DFT results

When triclinic P4Ru(001) surface (11.6 Å slab) is calculated with r2SCAN meta-GGA, the ionization potential (IP) is 5.13 eV.

When HfSi2Zr(010) surface (Pmc2_1, #26) (10.6 Å slab) is calculated with DFT (PBE), the density of states N(E) averaged over approximately E_F ± 0.2 eV is 0.657 states/eV per atom.